Crystal & Symmetry & Method & Energy relative to the composition-weighted average of SrHfO$_3$ and SrZrO$_3$ in their I4/mcm forms [meV per atom] \\
\hline
Sr$_2$HfZrO$_6$ & I4/m, tetragonal & DFT (PBEsol) & 0.154 \\